First-principles data

bare Cu(111) surface against a hydroxylated ZrO2(-111) surface of the monoclinic phase, with 4.5 bridging OH per nm², initial uptake of dichlorobis(cyclopentadienyl)hafnium with no inhibitor, 10 Pa precursor partial pressure
functional: transition-state theory on optB88-vdW//r2SCAN+rVV10 (no better than guessing on published processes)
remark: r2SCAN+rVV10 missed its lab check on sticking probabilities; first steps on ideal surfaces, not a film's selectivity; the limits are for a further step that takes 1 s or no time; this approach missed its lab check on selectivity; uptake on Cu(111) may be too high; uptake on ZrO2 may be too high
lower limit of log10 of the uptake rate on Cu(111) over that on ZrO2 (350 °C): -9.5
upper limit of log10 of the uptake rate on Cu(111) over that on ZrO2 (250 °C): -2.5
upper limit of log10 of the uptake rate on Cu(111) over that on ZrO2 (350 °C): -2.6